Calculated properties

Formula, Space group, Functional, Bulk modulus [GPa]
Co3 Fe4 Pt1, R-3m, r2SCAN, 195